Formula  System  Functional  Remark  E<sub>act</sub> vs. separately adsorbed reactants [eV]
conversion of adsorbed Rh(CH<sub>2</sub>CHCH<sub>2</sub>) and adsorbed oxygen into adsorbed Rh(CH<sub>2</sub>CHCH) and adsorbed OH on Rh(100)  -  RPBE//rev-vdW-DF2  -  0.92
reaction Co(tmeda)Cl* + Al(C2H5)3Cl* → Co(tmeda)(C2H5)Cl* + Al(C2H5)2Cl* on Al/Co-terminated CoAl(110)  tmeda: tetramethylethylenediamine  rev-vdW-DF2  this method missed its lab check; the program warned about an electronic state; only an estimate, as no saddle converged  2.22